First-principles data

hybrid DFT (HSE06) run on CuGe2Pt3Sc3 (P31m), Y_{Sc} center, 1 in 9 finished: ΔE_sub = 0.03 eV
SOGGA run on Mg5Zn4Al4 (I4/m) (remark: doubtful: it includes the strain energy of another functional's geometry) finished: E_f = -0.01 eV atom⁻¹
hybrid DFT (HSE06) run on Pb2HgF6 (Immm), (110) surface, 10.0 Å film finished: EA = 3.27 eV
DFT (r2SCAN) run on Al3Cu2Sr (Cmcm), neutral B_{i} center, 24-atom cell finished: average DOS within approximately ±0.4 eV of the Fermi level = 0.304 states/eV per atom
DFT-PBEsol run on AsN2SZr4 (P-6m2), neutral V_{Zr} center (site 1 of 2), 32-atom cell, from the pure elements finished: formation enthalpy = 2.48 eV
DFT-PBEsol run on anti-Th3P4-type Gd4Sb3, Sr_{Gd} center, 1 in 16 finished: ΔE_sub = 0.33 eV
DFT (r2SCAN) run on AsKO6Se (P312) finished: E_f = -1.23 eV atom⁻¹
hybrid DFT (HSE06) run on RuSi3Sr (I4mm), (100) facet, 8.4 Å film finished: average DOS within approximately ±0.2 eV of the Fermi level = 0.390 states/eV per atom
DFT (r2SCAN) run on AgCsRbSb (P21/m), Ba_{Rb} center, 1 in 8 finished: calculated largest spacing between adjacent energy levels near the Fermi level = 1.297 eV, calculated gap between the highest occupied and lowest unoccupied levels = 0.000 eV
DFT-PBEsol run on VAlF5 (Immm), (001) surface, 3.8 Å film (remark: doubtful: the cell isn't fully relaxed) finished: surface energy γ = 1.15 J/m²
hybrid DFT (HSE06) run on Pd4PtRh, (001) film, about 13 Å thick (on the ordered crystal's own axes), with Cu for the outermost Pd finished: average DOS within approximately ±0.2 eV of the Fermi level = 0.502 states/eV per atom, spin polarization ratio near the Fermi energy = -60.62 %, max. atomic spin moment ms = 1.676 Bohr magnetons
hybrid DFT (HSE06) run on Cs2S4Sn2Sr (C2/m) finished: volume per atom = 32.9 Å³/atom
r2SCAN+SOC run on RbCu4Se3 (P4/mmm), Au substituting for Cu, 1 in 16 finished: average DOS within approximately ±0.4 eV of the Fermi level = 0.487 states/eV per atom
DD-r2SCANH run on GaSe (P-6m2), Ti substituting for Ga (site 1 of 2), 1 in 16 finished: total magnetic moment per cell = 1 Bohr magnetons, max. atomic spin moment ms = 0.843 Bohr magnetons
HSE06+D3 run on Ga3In3S2Te4 (Cm), sheet, 3 layers finished: calculated Eg (direct) = 1.744 eV
PET-OMat-S+D3(BJ) (machine-learned potential) run on Ag2I6Te (P-31m) finished: volume per atom = 35.4 Å³/atom